DFT results

Q: What does PW91 give for Mo6CoNiB6 [C2/m] (remark: doubtful: it includes the strain energy of another functional's geometry)?
A: The energy of mixing ΔE_mix (reference states: Mo3CoB3 and Mo3NiB3, both in space group Cmcm) is -2.388 meV per atom.

Task: estimate the PBE0@PBE result for Al2PSb(11-20) surface [R3m] (4.1 Å thin film).
Answer: calculated direct gap E_g,dir 3.286 eV

Q: What does DFT (PBE) give for a neutral O interstitial in HfTiC2 [R-3m] (28-atom cell, from the pure elements) (remark: doubtful: it includes the strain energy of another functional's geometry)?
A: The energy of formation is 1.75 eV.

Q: What does r2SCAN meta-GGA give for Ga2AlInAs2Sb2 [Pm] (remark: doubtful: it includes the strain energy of another functional's geometry)?
A: The formation energy is -0.34 eV/atom.

Task: estimate the SevenNet-0 (machine-learned potential) result for Ti4N4SO [Cm].
Answer: bulk modulus B_0 42 GPa

Q: What does PBE+D4 give for the point defect Cd_Ga in In3GaSe2S2 [P3m1] (-3% (0001) epitaxial strain, dopant fraction 1/4) (remark: doubtful: the moment doesn't fit the electron count, so bands are partly filled on this k-mesh)?
A: The calculated largest E_g near the Fermi energy is 1.008 eV and the calculated energy separation between the highest filled and lowest empty states is 0.000 eV.

Task: estimate the PET-OMAD-S (machine-learned potential) result for Hg5Se2Te3 [R3m].
Answer: lowest zone-center optical phonon frequency (negative if imaginary) 13.94 cm-1

Task: estimate the PET-OMat-S (machine-learned potential) result for CuTaO3 [R-3c].
Answer: volume per atom 11.3 Å3/atom

Q: What does PBE+D3(BJ) give for In2Ga2Se3Te [Pm]?
A: The unit-cell parameter a is 6.871 Å, the cell parameter along the b axis is 3.957 Å, the cell length c is 8.573 Å, the ρ_calc is 5.419 g cm⁻³, the mean nearest-neighbour (NN) spacing is 2.547 Å and the β angle of the conventional unit cell is 105.3 °.

Task: estimate the HSE06@PBE result for a sheet of In2SeS [P3m1] (4 layers).
Answer: calculated direct gap E_g,dir 1.440 eV

Q: What does optB88-vdW give for ilmenite lithium metaniobate(0001) surface (18.9 Å thin film) (remark: doubtful: it includes the strain energy of another functional's geometry)?
A: The E_surf is 0.55 J/m².

Task: estimate the DFT (PBE) result for YbMg2Sb2(0001) surface [P-3m1] (14.8 Å thin film) (remark: doubtful: it includes the strain energy of another functional's geometry).
Answer: E_surf 0.53 J/m²